{"formula": "Nb2AlSb3", "sg": "#115", "xc": "DFT (r2SCAN)", "density of states at the Fermi level [per eV per atom]": 0.19}
{"formula": "TiReSi", "sg": "P-62m", "xc": "DFT (r2SCAN)", "density of states at the Fermi level [per eV per atom]": 0.21}
{"formula": "Y2B3C2", "sg": "#65", "xc": "DFT (r2SCAN)", "density of states at the Fermi level [per eV per atom]": 0.29}
{"formula": "La2Ir2Al", "sg": "Immm", "xc": "DFT (r2SCAN)", "density of states at the Fermi level [per eV per atom]": 0.61}
{"formula": "AuSb2P", "sg": "Cm", "xc": "DFT (r2SCAN)", "density of states at the Fermi level [per eV per atom]": 0.31}
{"formula": "Ti5NbPt6", "sg": "Cmmm", "xc": "DFT (r2SCAN)", "density of states at the Fermi level [per eV per atom]": 0.68}
{"formula": "Ta6PtSb", "sg": "#200", "xc": "DFT (r2SCAN)", "density of states at the Fermi level [per eV per atom]": 1.21}
{"formula": "HfPd2Zn3", "sg": "#99", "xc": "DFT (r2SCAN)", "density of states at the Fermi level [per eV per atom]": 0.44}
{"formula": "Sc2RhAl", "sg": "#225", "xc": "DFT (r2SCAN)", "density of states at the Fermi level [per eV per atom]": 0.51}
{"formula": "SrNi4C2", "sg": "#65", "xc": "DFT (r2SCAN)", "density of states at the Fermi level [per eV per atom]": 0.34}
{"formula": "HfZrCo2", "sg": "Fm-3m", "xc": "DFT (r2SCAN)", "density of states at the Fermi level [per eV per atom]": 0.46}
{"formula": "Cu3Ir3S8", "sg": "#166", "xc": "DFT (r2SCAN)", "density of states at the Fermi level [per eV per atom]": 0.62}
{"formula": "Ca3In2Bi4", "sg": "#58", "xc": "r2SCAN+rVV10", "density of states at the Fermi level [per eV per atom]": 0.028}
{"formula": "YMg4Zn2", "sg": "#65", "xc": "DFT (r2SCAN)", "density of states at the Fermi level [per eV per atom]": 0.40}
{"formula": "La8Ir4Au", "sg": "#166", "xc": "DFT (r2SCAN)", "density of states at the Fermi level [per eV per atom]": 0.86}
{"formula": "Ti10CSb6", "sg": "#162", "xc": "DFT (r2SCAN)", "density of states at the Fermi level [per eV per atom]": 0.56}
{"formula": "CaScAl2", "sg": "#123", "xc": "DFT (r2SCAN)", "density of states at the Fermi level [per eV per atom]": 0.48}
{"formula": "TaNbRuRh", "sg": "#119", "xc": "DFT (r2SCAN)", "density of states at the Fermi level [per eV per atom]": 1.03}
{"formula": "YbHgF4", "sg": "#123", "xc": "DFT (r2SCAN)", "density of states at the Fermi level [per eV per atom]": 0.96}
{"formula": "SmTe2", "sg": "#129", "xc": "r2SCAN+rVV10", "density of states at the Fermi level [per eV per atom]": 0.18}
{"formula": "HfMn2SiC", "sg": "#63", "xc": "DFT (r2SCAN)", "density of states at the Fermi level [per eV per atom]": 0.50}
{"formula": "La3MgPd8", "sg": "#160", "xc": "DFT (r2SCAN)", "density of states at the Fermi level [per eV per atom]": 0.37}
{"formula": "W3Ir2N", "sg": "P4132", "xc": "DFT (r2SCAN)", "density of states at the Fermi level [per eV per atom]": 0.72}
{"formula": "HfV5Mo6", "sg": "#71", "xc": "DFT (r2SCAN)", "density of states at the Fermi level [per eV per atom]": 0.84}
{"formula": "CrFe2Ru", "sg": "P4/mmm", "xc": "DFT (r2SCAN)", "density of states at the Fermi level [per eV per atom]": 0.96}
{"formula": "Ca2Ni3RhGe4", "sg": "#115", "xc": "DFT (r2SCAN)", "density of states at the Fermi level [per eV per atom]": 0.42}
{"formula": "Y6C2SeS3", "sg": "#12", "xc": "DFT (r2SCAN)", "density of states at the Fermi level [per eV per atom]": 0.27}
{"formula": "La3IrSi2", "sg": "#62", "xc": "DFT (r2SCAN)", "density of states at the Fermi level [per eV per atom]": 0.32}
{"formula": "BaAuIn", "sg": "#189", "xc": "DFT (r2SCAN)", "density of states at the Fermi level [per eV per atom]": 0.62}
{"formula": "ZnInGa5", "sg": "#123", "xc": "DFT (r2SCAN)", "density of states at the Fermi level [per eV per atom]": 0.36}
{"formula": "MnNiSi", "sg": "#189", "xc": "DFT (r2SCAN)", "density of states at the Fermi level [per eV per atom]": 0.24}
{"formula": "HfPt9In2", "sg": "#123", "xc": "DFT (r2SCAN)", "density of states at the Fermi level [per eV per atom]": 0.58}